Q: What does PBE give for monoclinic LuAlO3 (C2/m, No. 12) (at 2 GPa)?
A: The longest O bond length in the first coordination shell is 2.387 Å and the (V − V_0)/V_0 is -1.440 %.

Task: estimate the PBEsol result for triclinic Ba3B6Ge2O16 (P-1, No. 2) (+2% biaxial strain in the (001) plane).
Answer: a 5.198 Å, unit-cell edge length b 7.798 Å, c 8.580 Å, mass per unit volume 4.423 g/cc, nearest-neighbor distance averaged over all atoms 1.607 Å and shortest O–X distance (X in the first shell) 1.347 Å

Task: estimate the AM05 result for MgSb2TiS6 (R3).
Answer: theoretical E_g 0.70 eV

Q: What does vdW-DF-cx give for orthorhombic IrCu2Al (Cmmm, No. 65) (remark: doubtful: it includes the strain energy of another functional's geometry)?
A: The ΔH_f is -0.12 eV atom⁻¹.